DFT results

Calculations on molybdenum pentachloride (MoCl5) [P-1] with rev-vdW-DF2 (remark: has imaginary modes; open d shells are described poorly without a U) yield a nearest-neighbour Cl-Cl distance of 3.251 Å and a minimum Cl-Mo distance of 2.258 Å.

With binary-encounter-Bethe (BEB) theory on Hartree-Fock orbitals with an ωB97M-V threshold, we obtain for gaseous GeMe2(SiH3) (name: dimethyl(silyl)germanium) (remark: not checked against measurements) a total electron impact ionisation cross-section at 8 eV of 0.158 Å², a total electron impact ionisation cross-section at 10 eV of 0.596 Å², a total electron impact ionisation cross-section at 12 eV of 1.28 Å², a total electron impact ionisation cross-section at 15 eV of 2.84 Å², a total electron impact ionisation cross-section at 20 eV of 6.29 Å² and a total electron impact ionisation cross-section at 30 eV of 10.9 Å².

With transition-state theory on rev-vdW-DF2//r²SCAN+rVV10, we obtain for the reaction Ge2H6(g) → GeH3* + GeH3* (dissociative adsorption) at the two atoms of one dimer (bare Si and bare Si) on Si(001) 2×1 surface, H-terminated away from the reaction site, with one P atom immediately beneath the site (2.36 nm² surface cell) (remark: r2SCAN+rVV10 missed its lab check on barriers; a lower path may exist) a log10 of the reaction rate per free site in s⁻¹ from the gas at 1 Torr and 400 °C of 0.8, a log10 of the reaction rate per free site in s⁻¹ from the gas at 1 Torr and 600 °C of 1.2, a log10 of the reaction rate per free site in s⁻¹ from the gas at 1 Torr and 800 °C of 1.4, a log10 of the reaction rate per free site in s⁻¹ from the gas at 1 Torr and 1000 °C of 1.7, a log k (base 10, s⁻¹) referenced to the adsorbed state, T = 400 °C of 8.8 and a log k (base 10, s⁻¹) referenced to the adsorbed state, T = 600 °C of 9.7.

With transition-state theory on ωB97M-V//r²SCAN+rVV10, we obtain for Mo(CO)6 adsorbed on a-HfO2 slab with 6.7 surface OH per nm² (1.19 nm² supercell) (remark: not checked against measurements; one patch of a glass that a learned potential made) an activation energy of non-dissociative desorption at 250 °C (Arrhenius) of 0.70 eV, a log10 of the rate coefficient for molecular desorption in s⁻¹ at 150 °C of 8.5, a log10 of the rate coefficient for molecular desorption in s⁻¹ at 250 °C of 10.1, a log10 of the rate coefficient for molecular desorption in s⁻¹ at 350 °C of 11.2 and a log10 of the rate coefficient for molecular desorption in s⁻¹ at 450 °C of 12.0.

Calculations on gaseous SF2Cl (name: chlorodifluorosulfur) with ωB97X-D3(BJ) yield a maximum Hirshfeld spin population on a single F atom of 0.13 and a spin population (Hirshfeld) of the chlorine atom of 0.24.

With optB88-vdW//rev-vdW-DF2, we obtain for the elementary step TiCl* → Ti* + Cl* on the (100) surface of TiN with mixed N/Ti termination (remark: the same calculation in rev-vdW-DF2 missed its lab check) a barrier height from the adsorbed reactant to the transition state of 1.12 eV.

Calculations on wurtzite AlN doped with 16.7% Gd on the cation sites ((0001) film, in-plane biaxial strain -3%, a single quasi-random Al40Gd8N48 configuration) with DFT (LDA) (remark: not checked against measurements) yield a lattice parameter a of 3.112 Å and a lattice constant c of 5.184 Å.

With r²SCAN-D4//PBE0-D3(BJ), we obtain for the gas-phase reaction MoF4 → MoF3 + F a Δ_rH(298 K) of 455.9 kJ/mol.

Calculations on atomic hydrogen adsorbed on iridium (111) with boron preadsorbed at 21.3 atoms/nm² (surface cell area 1.03 nm²) with rev-vdW-DF2 (remark: this method missed its lab check on clean surfaces; the surface itself rearranges; the search may have missed a lower arrangement of the layer) yield a formation energy w.r.t. H2 gas of -1.00 eV and an adsorption energy difference from the bare surface (positive if weaker) of -0.50 eV.

With ωB97X-D3(BJ), we obtain for the product complex of the gas-phase ligand exchange MoO2F2 + AlI3 → MoO2FI + AlFI2 (singlet) an entropy change from the isolated reactants at 298 K and 1 bar of -173.4 J/(mol K), a r(O–Al) for the extra bond linking the two reactants of 1.88 Å, a Mayer bond index of the additional O–Al bond joining the two reactants of 0.64 and a Hirshfeld group charge Q of the atoms originating from the first reactant of -0.07 e.

Calculations on polar orthorhombic ZrO2 (space group Pca2_1) with 12.5% of the cations replaced by Sc and 12.5% by Ta (relaxed lattice parameters and positions (zero stress), one Zr24Sc4Ta4O64 SQS, no configurational averaging) with r²SCAN+rVV10 yield an effective coordination of Sc atoms of 6.6, a mean bond length around Sc of 2.156 Å, an effective coordination of Zr atoms of 6.7, a mean bond length around Zr of 2.142 Å, an effective coordination of Ta atoms of 6.5 and a mean bond length around Ta of 2.041 Å.

Calculations on a free-standing (10-10) nanofilm (thickness 3.09 nm) of osmium (Os) [P63/mmc] (26 atomic layers, both surfaces Os-terminated and cleaved 0.79 Å above the next layer, T = 300 K, transport along [0001]) with PBEsol + non-self-consistent spin-orbit coupling on rescaled r²SCAN geometries (remark: not checked against measurements; functionals differ widely on its moments) yield a ballistic conductance per width G/W at -0.2 eV relative to the Fermi level of 40.5 G₀/nm, a ballistic conductance per width G/W at -0.1 eV relative to the Fermi level of 38.2 G₀/nm, a ballistic conductance per width G/W at +0.1 eV relative to the Fermi level of 39.0 G₀/nm and a ballistic conductance per width G/W at +0.2 eV relative to the Fermi level of 37.9 G₀/nm.

With CCSD(T)//ωB97X-D3(BJ), we obtain for the loss of O⁻ from SO2(OH) on gas-phase electron attachment to leave neutral SO(OH) (remark: not checked against measurements) a thermochemical reaction threshold ΔE(0 K) of 2.36 eV.

With RPBE//rev-vdW-DF2, we obtain for CHOH(a) → CH(a) + OH(a) on the ruthenium (10-11) surface a barrier height from the adsorbed reactant to the transition state of 0.39 eV.

With r²SCAN+rVV10, we obtain for the 180° polarization domain wall on the (110) plane of orthorhombic Hf0.5Zr0.5O2 (space group No. 29, Pca2_1) (with the tetragonal pattern kept and the polar layers in register, cations ordered in planes that alternate along b) (remark: not checked against measurements) a theoretical band-gap energy (of a single domain, on the supercell's k-mesh) of 4.56 eV, a theoretical band-gap energy (with the walls, on the supercell's k-mesh) of 4.53 eV, a VBM shift relative to a single domain of 0.04 eV and a conduction-band edge shift relative to a single domain of 0.00 eV.

With PBE0-D3(BJ)//ωB97X-D3(BJ), we obtain for the dissociative attachment process e + CrO2I2 → I + CrO2I⁻ in the gas phase (remark: not checked against measurements; the double hybrid and the other functionals disagree) a thermochemical reaction threshold ΔE(0 K) of -1.86 eV.

Calculations on the reaction O(surface) + H2S(g) → S(surface) + H2O(g) on initially bare wurtzite ZnO(10-10) with 3.0 O per 100 Å² replaced by S (1.34 nm² surface cell) with r²SCAN+rVV10 (remark: not checked against measurements) yield a ΔE_r averaged over coverage from 0 to this value of -1.21 eV and an average reaction energy from 1.5 per nm² to this coverage of -1.20 eV.

With r²SCAN+rVV10, we obtain for single Ti atom on freestanding 1T-PtSe2 monolayer with one Se vacancy in the top Se layer (TS for passing through the sheet) a z (mid-plane of the sheet = 0) of -1.46 Å, a Bader charge on the Ti atom of 1.45 e, a μ_Ti (Hirshfeld) of 0.84 μB, a net magnetic moment (spin) of 0 μB, a minimum Ti–Se distance of 2.36 Å and a minimum Ti–Pt distance of 2.60 Å.

With rev-vdW-DF2, we obtain for SiHI adsorbed on Si-terminated NbSi2(10-12) a Bader charge on the adsorbate (net) of -0.40 e, an adsorption-induced work function change at a coverage of one adsorbate per 1.53 nm² of 0.01 eV and a highest harmonic vibrational frequency of the adsorbate of 1375 1/cm.

With DFT-r2SCAN, we obtain for an H atom (of a hydroxyl; nearest O at 0.981 and 2.01 Å; its O has In at 2.17 Å (which has 6 O), In at 2.19 Å (5 O)) at interstitial H (charge -1; as a hydroxyl; nearest metals In at 2.6 Å, In at 2.7 Å, In at 3.0 Å, In at 3.0 Å and In at 3.1 Å) in amorphous multicomponent oxide with In, Ga and Zn cations in a mole ratio of 3:1:2 (remark: such values missed their lab check, which had only other elements; a learned potential made the glass; the structure isn't a minimum in HSE06; it may ionize in a larger cell; metals trap two of the electrons, and in HSE06 such forms are almost never as stable as charge +1; includes a lasting rearrangement of the glass) a nuclear quadrupole coupling constant C_Q of ²H of 0.250 MHz and a η (EFG) of 0.03.

Calculations on F at the O position (F_O) in hexagonal lanthanum oxide (charge 0, spin 1/2, on the O site with 6 La at a mean 2.73 Å, about C3v symmetry, nucleus: F with 6 La at 2.79 to 2.84 Å and 6 O at 3.08 to 3.11 Å, part of the defect, 5.04 Å from the atom with the most spin) with PBEsol on HSE06 geometries (remark: this charge is never the stable one; the defect's images may have set the spin's place; in a test radical the isotropic part was over 25% off the all-electron value) yield a ¹⁹F isotropic hyperfine interaction A_iso of -0.76 MHz and an anisotropic ¹⁹F hyperfine constant b (A∥ = a + 2b) of 1.84 MHz.

With DFT-HSE06, we obtain for a F–F defect pair (F_i–F_i) in 4H-silicon carbide (4H polytype, charge -1, spin 1/2, about Cs symmetry, nucleus: Si with 4 C at 1.85 to 1.89 Å, 4.36 Å from the atom with the most spin, mean of 2 alike) (remark: this charge is never the stable one) a net spin within the atom's Voronoi cell of 0.011 electrons, a PAW-sphere s spin population of the atom of 0.002 electrons, a l = 1 component of the spin population in the atom's PAW sphere of 0.006 electrons and a d-orbital spin population in the atom's PAW sphere of 0.001 electrons.

With DD-PBE0 on r²SCAN geometries, we obtain for an extra Ru atom in H-free amorphous silicon oxycarbide with 9% C (charge state q = 0, arithmetic mean over cells) (remark: not checked against measurements; the glass is a bond-switching model; an electronic state is unsure; a saddle is unconfirmed) a diffusion barrier for 10 Å of travel starting at the global-minimum site of 2.89 eV.

With r²SCAN-D4/SMD//B3LYP-D4, we obtain for the aqueous cleavage of the Si-N bond of SiF3-N(SiH3)2 (a cluster model of silicon nitride) by H2SO4 (3 further explicit waters, etchant at 1 mol/L, its parts already together, associative path) (remark: this method missed its lab check; ωB97M-V's Si-N barriers are far below those from measured etch rates) a largest free energy barrier at 25 °C measured from the reactants or any preceding minimum of 51.0 kJ/mol and a log₁₀(k_TST/s⁻¹) per bond (25 °C, [preassociated etchant] = 1 M) of 3.9.